Computed values

We ran r2SCANh on the silver gold cobalt oxide Ag2AuCoO4 (No. 6) (using the Na2AuCoO4 cell parameters) and found that its net magnetic moment μ is 0.00 μB per atom. We ran DFT (PBEsol) on TaRuNiCu intermetallic (No. 47) (using the TaRuPtCu cell parameters) and found that its net magnetic moment μ is 0.00 μB per atom. When WFe2Ni intermetallic (No. 123) (pressure: 7.5 GPa) is calculated with r2SCAN meta-GGA, the net magnetic moment μ is 0.49 μB per atom. When ordered MnCd0.5Zn0.5O2 (No. 121) is calculated with PBEsol+SOC (remark: not the ground state), the net magnetic moment μ is 1.23 μB per atom. When CrSbF6 (No. 148) ([1-100]–[0001] shear strain: +4.5%) is calculated with HSE06 hybrid DFT, the net magnetic moment μ is 0.38 μB per atom. We ran r2SCAN meta-GGA on Fe2PtPd intermetallic (No. 123) (under biaxial strain of +1.6% in the (001) plane) and found that its net magnetic moment μ is 1.79 μB per atom. We ran HISS on Heusler FeCo2Ga and found that its net magnetic moment μ is 1.63 μB per atom. Experimentally, it has a saturation moment per atom of 1.29 μB (at 4.2 or 5 K). When CoNi3 intermetallic (No. 166) is calculated with HISS, the net magnetic moment μ is 1.19 μB per atom. Experiment gives Co0.25Ni0.75 (alloy, fcc, Fm-3m) a saturation moment per atom of 0.876 μB (298 K). We ran MGGAC on the rubidium osmium fluoride RbOsF6 (No. 166) and found that its net magnetic moment μ is 0.38 μB per atom. When CoPt2Cu (Pmmm) is calculated with DFT (PBEsol), the net magnetic moment μ is 0.66 μB per atom. When TiCuAu intermetallic (No. 107) is calculated with DFT-LDA, the net magnetic moment μ is 0.00 μB per atom. We ran DFT (PBEsol) on the lanthanum cobalt nickel arsenide LaCoNiAs2 (No. 119) (uniaxially strained by -2% along [001]) and found that its net magnetic moment μ is 0.11 μB per atom. We ran HLE17 on Au2MnGeS4 (I-4) and found that its net magnetic moment μ is 0.00 μB per atom. When NiFe3 intermetallic (No. 47) is calculated with r2SCAN meta-GGA, the net magnetic moment μ is 2.32 μB per atom. When Co3Si (Fm-3m) is calculated with PBEsol+SOC, the net magnetic moment μ is 0.93 μB per atom. When Sb2CrO2S3 (No. 139) is calculated with DFT (PBEsol), the net magnetic moment μ is 0.34 μB per atom. When V3GaO6 (R3) is calculated with r2SCAN meta-GGA, the net magnetic moment μ is 0.60 μB per atom. When YMnPb (P63/mmc) is calculated with vdW-DF, the net magnetic moment μ is 1.12 μB per atom. When SrIrFeGe2 (F222) is calculated with DFT (PBEsol) (remark: doubtful: it relaxed to a cell whose proportions differ from the given one's by over 8%), the net magnetic moment μ is 0.12 μB per atom. We ran r2SCAN+rVV10 on Co3Ag2Ru3 intermetallic (No. 156) (remark: not the ground state) and found that its net magnetic moment μ is 0.87 μB per atom. We ran DFT-LDA on Cs2VI3F (No. 71) (uniaxially strained by +2% along [010]) and found that its net magnetic moment μ is 0.43 μB per atom. When the scandium iron telluride Sc5FeTe6 (No. 162) is calculated with WC, the net magnetic moment μ is 0.22 μB per atom. We ran DFT (PBEsol) on Sr2Cr3As2O2 (No. 119) (under biaxial strain of -3% in the (001) plane) and found that its net magnetic moment μ is 0.39 μB per atom. When the copper cobalt iodide Cu2CoI4 (No. 121) is calculated with HISS, the net magnetic moment μ is 0.00 μB per atom. We ran M06-SX on Cu2MnSiSe4 (No. 121) (under biaxial strain of +0.8% in the (001) plane) and found that its net magnetic moment μ is 0.62 μB per atom. When the nickel tungsten fluoride NiWF6 (No. 148) is calculated with r2SCAN meta-GGA, the net magnetic moment μ is 0.00 μB per atom. When MnRhPtZn intermetallic (No. 216) is calculated with HSE06 hybrid DFT, the net magnetic moment μ is 1.22 μB per atom. When FeIr3 (P4/mmm) (+3.6% biaxial strain in the (110) plane, other dimensions held) is calculated with r2SCAN meta-GGA, the net magnetic moment μ is 0.00 μB per atom. When CrCu3 (Pm-3m) is calculated with OFR2, the net magnetic moment μ is 0.00 μB per atom. When ZrTiClF5 (No. 107) is calculated with HSE06 hybrid DFT (remark: not the ground state), the net magnetic moment μ is 0.25 μB per atom. When Mo3Co intermetallic (No. 223) (using the Mo3Al cell parameters) is calculated with LDA (VWN), the net magnetic moment μ is 0.31 μB per atom. We ran optB88-vdW on Ti3FeRh2 (P4/mmm) (on the lattice of Zr3FeRh2) and found that its net magnetic moment μ is 0.13 μB per atom.